A-type La2O3, substitutional nickel on the lanthanum site (Ni(La)), charge -2, spin 1/2, about C1 symmetry, nucleus: Ni with 3 O at 1.94 to 2.10 Å and 2 La at 3.00 to 3.02 Å, part of the defect and with the most spin / PBEsol on HSE06 geometries (remark: not checked against measurements) / nickel-61 quadrupolar coupling constant C_Q 41.9 MHz